compound & symmetry & theory & volume per atom [Å³/atom] \\
\hline
rhombohedral SnI2 (stannous iodide) & R-3m, No. 166 & rev-vdW-DF2 & 41.1 \\